{"formula": "BaEuCu₂Se₂F₂", "sg": "P4mm, no. 99", "xc": "mBEEF", "calculated electronic band gap [eV]": 0.65}
{"formula": "PoCl₂", "sg": "Fm-3m, no. 225", "xc": "HSE06 hybrid DFT", "calculated electronic band gap [eV]": 0.00}
{"formula": "Al₃GaNPAs₂", "sg": "Cm, no. 8", "xc": "HSE06 hybrid DFT", "calculated electronic band gap [eV]": 1.33}
{"formula": "CrFe₂Rh", "sg": "I4/mmm, no. 139", "xc": "PBEsol+DMFT", "calculated electronic band gap [eV]": 0.00}
{"formula": "RbMnCl₃", "sg": "P4/mbm, no. 127", "case": "up-up-down magnetic order", "xc": "N12", "calculated electronic band gap [eV]": 0.54}
{"formula": "V₂MoPb", "sg": "Ama2, no. 40", "xc": "WC", "calculated electronic band gap [eV]": 0.00}
{"formula": "Hf3Si3N8", "sg": "R3", "case": "+3% biaxial strain in the (0001) plane", "xc": "MS2", "calculated electronic band gap [eV]": 2.95}
{"formula": "Bi₂S₃", "sg": "R-3c, no. 167", "xc": "HSE06 hybrid DFT", "calculated electronic band gap [eV]": 1.76, "observed": "Bi2S3 (Pnma): band gap = 1.28 eV"}
{"formula": "Pb₂CoWO₆", "sg": "C2/m, no. 12", "xc": "PBEsol+SOC", "calculated electronic band gap [eV]": 0.00}
{"formula": "Ni12AlSb3", "sg": "P4/mmm", "xc": "HSEsol", "calculated electronic band gap [eV]": 0.00}
{"formula": "Ti₆Co₅Fe", "sg": "Immm, no. 71", "xc": "r2SCAN meta-GGA", "calculated electronic band gap [eV]": 0.00}
{"formula": "NaZnSeH", "sg": "R-3m, no. 166", "xc": "DFT-LDA", "calculated electronic band gap [eV]": 2.09}